First-principles data

substrate-free Hf0.5Zr0.5O2 film with a thickness of 2 cation layers, cut parallel to the (111) plane of the polar Pca21 crystal, polarization along the c axis, alternating Hf/Zr layers, OH⁻ added to the positive side and H⁺ to the negative side, 1 of each per 45 Å² surface cell
functional: LDA on r2SCAN+rVV10 geometries
remark: not checked against measurements; sensitive to the arrangement of H
electron potential energy in vacuum outside the positive polar surface minus that outside the negative one: 0.37 eV

substrate-free ZrO2 film with a thickness of 6 cation layers, cut parallel to the (001) plane of the polar Pca21 crystal, c-axis polarization, 27 Å² cell, 4 H2O added to each surface, 1 H⁺ relocated from the positively poled to the negatively poled surface
functional: r2SCAN+rVV10
remark: not checked against measurements; some molecules are loosely bound and turn easily; sensitive to the arrangement of H
electron potential energy in vacuum outside the positive polar surface minus that outside the negative one: -0.23 eV

substrate-free HfO2 film with a thickness of 8 cation layers, cut parallel to the (011) plane of the polar Pca21 crystal, polar axis [001], H2O-covered surfaces (2 H2O/37 Å² each)
functional: PBEsol on r2SCAN+rVV10 geometries
remark: not checked against measurements; sensitive to the arrangement of H
electron potential energy in vacuum outside the positive polar surface minus that outside the negative one: -2.23 eV